compound & case & theory & mean qB(Zr) [e] \\
\hline
Cr-substituted polar orthorhombic Hf0.5Zr0.5O2 with Cr on 12.5% of cation sites and 3.12% of the O sites vacant to compensate it & fully relaxed Hf14Zr14Cr4O62 supercell, one special quasi-random structure & r2SCAN+rVV10 & 2.69 \\